Simulation summary

When Pb₂Zr₂SSe₅ (Amm2) is calculated with DFT (PBE) (remark: doubtful: the gap is so narrow that the bands may be inverted), the hole effective mass (harmonic mean over directions) is 0.740 m_0.
We ran GW (G0W0@PBEsol) on TaVO₅ (Pm) (pressurized to 12 GPa) and found that its calculated smallest direct gap is 2.953 eV.
When CdMnTi₂O₆ (R3) is calculated with DFT (PBE), the average volume per atom is 12 A^3/atom.
When c-sodium tetraselenophosphate is calculated with DFT (LDA), the incompressibility is 28 GPa.
We ran HSE06@PBE on SnGe4SeTe4 (Cm) and found that its calculated smallest direct gap is 0.703 eV.
When ordered CdS₀.₅Se₀.₅ (Cm) (shear strain of +1.5% between the [100] and [010] directions) is calculated with DFT (LDA), the hole effective mass (harmonic mean over directions) is 0.200 m_0, the E_strained − E_unstrained is 0.276 meV atom⁻¹ and the shearing stress is 0.227 GPa.
We ran rigid-ion Morse (force field) on SnGeSi₂O₈ (Pm) ((010) in-plane biaxial strain of -1%) and found that its average volume per atom is 9 A^3/atom.
When body-centered cubic metallic lithium is calculated with PET-MAD-S 1.6 (machine-learned potential), the incompressibility is 12 GPa. As measured, Li (Im-3m) has a bulk modulus of 11.5 GPa (compressibility).